compound  space group  case  theory  remark  result
(100) TiSiO4 surface  Cmmm, orthorhombic  12.6 Å thick  PBE  -  average nearest-neighbour interatomic distance 1.789 Å; height difference between the highest and lowest nuclei in the film 12.19 Å; shortest interatomic distance d_min 1.684 Å
InSbSeTe2  R3m, rhombohedral  freestanding sheet, 1L  LDA  doubtful  ionisation energy 5.05 eV